Computed values

## barium metatantalate (11-20) (space group P-31m), 8.0 Å thick
DFT-PBEsol results
VBM depth below vacuum: 7.45 eV

## calcium zirconate, slab model of the (010) surface, roughly 10 angstroms thick, using the ordered phase's crystallographic axes, outermost calcium atoms replaced by magnesium
mBEEF results
VBM depth below vacuum: 5.54 eV

## Ag2 Ge1 Hg1 Se3 Te1 (010) (space group Cm), 8.4 Å thick
HSE12 results
VBM depth below vacuum: 6.41 eV

## AgPb2ClBr4 (space group C2/m), (100) surface, 5.9 Å film
DFT-PBEsol results
VBM depth below vacuum: 5.81 eV

## In2GaAlTe4 (space group I-42m), (100) surface, 8.3 Å film
DFT-HSE06 results
VBM depth below vacuum: 5.57 eV

## SrSbS2I (space group P21/m), (110) surface, 4.2 Å film
DFT-PBEsol results
VBM depth below vacuum: 5.73 eV

## vanadium cadmium chloride V2CdCl6 (space group C2/m), 2D slab, number of layers: 1
rVV10 results
remark: not the ground state
VBM depth below vacuum: 4.95 eV

## WMoSe2Te2, sheet
TM results
VBM depth below vacuum: 4.98 eV